PBE predicts that a TiHfO4(010) slab (#14) (9.5 Å slab) has a mean nearest-neighbor separation of 1.899 Å, a geometric slab thickness excluding atomic radii of 9.150 Å and a smallest interatomic separation of 1.815 Å.
HSE06 gives a film, in (111) orientation, of CaF2 (≈9 Å thick, F → Br substitution at the outermost F sites) an electron affinity χ of 2.8 eV.
RPBE predicts that the (10-10) surface of wurtzite InAs (P63mc) (3.8 Å film) has an electron affinity χ of 3.6 eV. In the lab, InAs (zincblende, F-43m) shows an electron affinity of 4.9 eV (298 K).
PBEsol gives Si2CGe (#115) a volume of 15 A^3/atom.
PBE gives NbTaO5 (#26) a bulk modulus B of 21 GPa.
PBEsol gives the (101) surface of ThCr2Si2-type LaCo2P2 (I4/mmm) (3.5 Å film) a specific surface energy of 1.6 J m⁻².
PBE predicts that an AlGaAs2(100) slab (#5) (14.2 Å slab) has a specific surface energy of 0.6 J m⁻².
HSE03 gives a neutral Sn vacancy (site 2 of 2) in Sn3Se2Te (Immm) (30-atom cell) a computed occupied-unoccupied gap of 0.000 eV.